ordered InP₀.₅Sb₀.₅ (P3m1) was studied in PET-OMAD-S (machine-learned potential) (remark: without LO-TO splitting), where its highest-frequency Γ mode without LO–TO splitting equals 288 cm-1. GeBiSbTe₄ (I4̄m2) was studied in PET-MAD-S 1.6 (machine-learned potential) (remark: without LO-TO splitting), where its highest-frequency Γ mode without LO–TO splitting equals 119 cm-1.